DFT results

Within PET-OMat-S (machine-learned potential), monoclinic Ag₅Al₆ (C2/m, #12) is found to have an atomic volume of 16.9 Å³ per atom.
Within HSE06 hybrid DFT, Mo substituting for Cu in stannite Cu2HgSiTe4 (I-42m) (1 in 8) is found to have a computed maximum bandgap in the neighbourhood of the Fermi energy of 0.524 eV and a computed HOMO-LUMO gap of 0.000 eV.
Si substituting for Ga in BaMgGa (P4/nmm) (1 in 8) was studied in optPBE-vdW, where its density of states N(E) averaged over approximately EF ± 0.4 eV equals 0.705 states/eV per atom.
A neutral Al-on-Sb antisite in InAlPSb (P3m1) (36-atom cell, from the pure elements) was studied in r2SCAN meta-GGA, where its energy of formation equals 1.14 eV.
A Ga-for-B substitution (Ga(B)) in rhombohedral Sr₃B₂O₆ (R3̄c, #167) (1 of 8 replaced) was studied in HSE06 hybrid DFT, where its substitution energy E_sub equals 3.45 eV.
LiZrSe2 (P-3m1) was studied in PET-OMAD-S (machine-learned potential), where its E_form equals -1.41 eV per atom.
a tetragonal Be₄CdTe₅(100) slab (I4̄m2, #119) (6.1 Å thick layer) was studied in r2SCAN meta-GGA, where its computed direct gap Eg,dir equals 1.927 eV.
Within r2SCAN meta-GGA, a N-for-O substitution (N(O)) (4-fold site) in GdFeO3-type YTiO₃ (1 of 24 replaced) is found to have a total magnetic moment per cell of 7 Bohr magnetons and a largest atomic spin magnetic moment of 0.699 Bohr magnetons.